First-principles data

Q: What does r²SCAN give for hexagonal AsAuC2Mn4 (P-6m2, no. 187)?
A: The near-Fermi-level density of states (DOS, window half-width ≈ 0.4 eV) is 0.430 states/eV per atom, the electron spin polarization in an energy window around EF is -14.80 % and the maximum local spin moment is 2.737 μ_B.

Task: estimate the PBEsol result for a neutral Ni vacancy (site 2 of 4) in TiNi9Si2 (P4/mmm) (48-atom cell).
Answer: near-Fermi-level density of states (DOS, window half-width ≈ 0.4 eV) 0.601 states/eV per atom

Q: What does PBEsol give for a Ga substitutional on Ge (Ga_{Ge}) in tetragonal Ge2Mg6Sr (P4/mmm, no. 123) (1 in every 8 substituted)?
A: The near-Fermi-level density of states (DOS, window half-width ≈ 0.4 eV) is 0.354 states/eV per atom.

Task: estimate the MN15-L result for trigonal CV2 (P-3m1, no. 164).
Answer: near-Fermi-level density of states (DOS, window half-width ≈ 0.4 eV) 0.451 states/eV per atom